DFT results

An O atom (bonded to 2 Ga and 1 Zn; 3.09 Å from the defect) at an O vacancy (charge 0; the missing O was bonded to 2 In, 1 Ga and 1 Zn; nearest metals Zn at 1.6 Å, Ga at 1.7 Å, In at 2.4 Å, In at 2.6 Å and In at 3.5 Å) in In-Ga-Zn oxide (amorphous, 2:3:1 metal atomic ratio) was studied in r²SCAN (remark: not checked against measurements; a learned potential made the glass; with the core hole its sign may differ), where its O 1s binding energy shift without final-state effects, relative to the O average in the defect-free film equals -0.08 eV and its initial-state O 1s core-level binding energy shift relative to the same atom in the defect-free structure equals -0.10 eV. Within r²SCAN, an O atom (bonded to 3 Ga; 3.83 Å from the defect) at interstitial H (charge -1; as H on metal; nearest metals Ga at 1.5 Å, Zn at 2.2 Å, Ga at 2.7 Å, Ga at 3.0 Å and Ga at 3.3 Å) in a-Ga-Zn-O (cation ratio Ga:Zn = 5:1) (remark: not checked against measurements; a learned potential made the glass; usually not the lowest form at this charge; includes a lasting rearrangement of the glass; without the cell's charged background, about 0.2 eV higher per unit of positive charge; with the core hole its sign may differ) is found to have an O 1s binding energy shift without final-state effects, relative to the O average in the defect-free film of 0.04 eV and an initial-state O 1s core-level binding energy shift relative to the same atom in the defect-free structure of 0.07 eV. Within r²SCAN, an O atom (bonded to 1 Ga and 2 Zn; 1.83 Å from the defect) at interstitial H (charge +1; as a hydroxyl; nearest metals Ga at 2.4 Å, Zn at 2.5 Å, Ga at 2.6 Å, Zn at 3.1 Å and Zn at 3.1 Å) in a-Ga-Zn-O (cation ratio Ga:Zn = 1:1) (remark: not checked against measurements; a learned potential made the glass; includes a lasting rearrangement of the glass; without the cell's charged background, about 0.2 eV higher per unit of positive charge; with the core hole its sign may differ) is found to have an O 1s binding energy shift without final-state effects, relative to the O average in the defect-free film of -0.16 eV and an initial-state O 1s core-level binding energy shift relative to the same atom in the defect-free structure of 0.40 eV. Within r²SCAN, an O atom (bonded to 2 In and 1 Zn; 4.00 Å from the defect) at interstitial H (charge +1; as a hydroxyl; nearest metals Ga at 2.4 Å, Ga at 2.6 Å, In at 2.8 Å, In at 3.1 Å and Zn at 3.3 Å) in a-InGaZnO₄ at a low density of 5.24 g/cm³ (remark: not checked against measurements; a learned potential made the glass; includes a lasting rearrangement of the glass; without the cell's charged background, about 0.2 eV higher per unit of positive charge; with the core hole its sign may differ) is found to have an O 1s binding energy shift without final-state effects, relative to the O average in the defect-free film of -0.49 eV and an initial-state O 1s core-level binding energy shift relative to the same atom in the defect-free structure of -0.02 eV.